DFT results

Ni3Cu3S8 (R-3m), Li atom occupying a Cu lattice site (Li_Cu) (6-fold site), on 1 of 6 sublattice sites by WC (remark: doubtful: it includes the strain energy of another functional's geometry) → ΔE_sub -0.91 eV
BiSb5Se9 (Cm) by PET-OMat-S+D3(BJ) (machine-learned potential) → V/N 26.8 Å3/atom
HfZrPd2Cu2Al2 (P-4m2), Si atom occupying an Al lattice site (Si_Al) (site 1 of 2), on 1 of 8 sublattice sites by DFT-r2SCAN → ΔE_sub 0.54 eV
Hg2SSe (I-42d) by PET-OMAD-S (machine-learned potential) → bulk modulus B 54 GPa
Ca5Ge3O (Fmmm), Co atom occupying a Ge lattice site (Co_Ge) (8-fold site), on 1 of 12 sublattice sites by r2SCAN+rVV10 → ΔE_sub 2.72 eV
SiSn (Fmmm) by DFT-r2SCAN → a 4.170 Å, lattice parameter b 9.961 Å, cell length c 10.98 Å, ρ_calc 4.277 g/cm3, mean nearest-neighbor separation 2.524 Å, shortest distance between non-H atoms 2.423 Å
MnCo2Ga8 (Cmmm) by DFT-HSE06 → computed band-gap energy 0.00 eV
MgCd2ZnSe4 (Pm), neutral Se vacancy (V_Se) (next to 1 Cd, 1 Mg and 2 Zn), 32-atom cell, chemical potentials of the pure elements by BEEF-vdW (remark: doubtful: it includes the strain energy of another functional's geometry) → energy of formation 2.82 eV
CoPt3Ni2(010) surface (Cmmm), film thickness 17.0 Å by DFT-r2SCAN → electronic density of states near the Fermi level (within about 0.2 eV) 0.979 states/eV per atom, spin polarisation near the Fermi level -65.33 %, maximum local spin moment 2.256 Bohr magnetons
Ru2AlSi (P4/mmm), Cu atom occupying a Ru lattice site (Cu_Ru), on 1 of 16 sublattice sites by DFT-PBEsol (remark: doubtful) → ΔE_sub 0.94 eV
TiSi2C3 (Cm), neutral C vacancy (V_C) (site 2 of 6), 48-atom cell, chemical potentials of the pure elements by DFT-HSE06 → energy of formation 2.84 eV
Ta3B2 (P4/mbm), Se substituting for B, 1 in 12 by r2SCAN+SOC → electronic density of states near the Fermi level (within about 0.4 eV) 0.235 states/eV per atom
CoTeI (C2/m), sheet, 1 monolayer by rVV10 → formation energy -0.17 eV per atom
Ca4Au3Bi (R-3m) by PET-OMat-S (machine-learned potential) → V/N 26.0 Å3/atom
ζ-Fe2N-type CV2(001) surface, film thickness 12.5 Å by DFT-HSE06 → computed band-gap energy 0.00 eV; vs measured: bulk VC0.5 (alloy, orthorhombic, Pbcn): band gap = 0 eV (a metal, no gap)
PbCd3Se2Te2(010) surface (Amm2), film thickness 15.1 Å by HSEsol → IP 5.57 eV
Sr2MgZnBi4 (C2), neutral Zn-on-Mg antisite (Zn_Mg), 32-atom cell, chemical potentials of the pure elements by r2SCAN+rVV10 → energy of formation 0.88 eV
Zr4AuAs (P4/mcc), Ti substituting for Zr, 1 in 16 by DFT-r2SCAN → a 6.635 Å, cell length c 5.530 Å, doped-site bond distance d_avg, averaged over the 5 nearest neighbours 2.823 Å, volumetric strain based on volume per atom -1.030 %
ScTe(11-20) surface (P6_3/mmc), film thickness 10.2 Å by HISS → computed band-gap energy 0.00 eV
trirutile NiTa2O6, Zn atom occupying a Ta lattice site (Zn_Ta), on 1 of 8 sublattice sites by B3PW91 → computed largest eigenvalue gap in the neighborhood of the Fermi level 0.691 eV, computed gap between the highest occupied and lowest unoccupied levels 0.000 eV, total spin moment per cell 5 Bohr magnetons, maximum local spin moment 1.443 Bohr magnetons
CdGa2HfO6 (P-3m1) by DFT (LDA) → conduction-band effective mass 0.29 m₀
Nb4WCr3N4 (Amm2), neutral N vacancy (V_N) (site 3 of 3), supercell of 24 atoms by DFT-HSE06 → electronic density of states near the Fermi level (within about 0.4 eV) 0.309 states/eV per atom
Na2CN2 (C2/m), (100) surface, 11.8 Å film by SOGGA → IP 3.98 eV
PdAu2Sn4 (C2/m) by MACE-MPA-0 (machine-learned potential) (remark: without LO-TO splitting) → ω_max(Γ) 151 cm^-1